Calculated properties

According to DFT (r2SCAN), Ca_Ti in tausonite (strontium titanate) has a nearest-neighbour Ca–O distance, charge state 0 of 2.14 angstrom, an off-centre displacement of the Ca atom at charge 0 of 0.21 angstrom, a nearest-neighbour Ca–O distance, charge state -2 of 2.15 angstrom and an off-centre displacement of the Ca atom at charge -2 of 0.00 angstrom.

At the DFT (r2SCAN) level, Ca_Ge in α-quartz germanium dioxide (remark: this charge state isn't settled) shows a nearest-neighbour Ca–O distance, charge state +4 of 2.23 angstrom, an off-centre displacement of the Ca atom at charge +4 of 2.23 angstrom, a nearest-neighbour Ca–O distance, charge state +3 of 2.21 angstrom, an off-centre displacement of the Ca atom at charge +3 of 2.11 angstrom, a nearest-neighbour Ca–O distance, charge state 0 of 2.30 angstrom and an off-centre displacement of the Ca atom at charge 0 of 1.43 angstrom.

At the DFT (r2SCAN) level, Ca on Li's site in ferroelectric LiTaO3 [R3c] (remark: this charge state isn't settled) shows a nearest-neighbour Ca–O distance, charge state 0 of 2.17 angstrom and an off-centre displacement of the Ca atom at charge 0 of 0.23 angstrom.